DFT results

When selenium incorporated on the oxygen sublattice in hafnium zirconate (#2) (ordered alloy, Wyckoff position 2i with 1 Hf, 2 Zr and 1 O neighbors at an average distance of 2.20 Å) is calculated with r2SCAN meta-GGA (remark: this charge state isn't settled), the minimum Se–Hf interatomic distance in charge state -2 is 2.44 Å and the Se off-site displacement, q = -2 is 1.24 Å.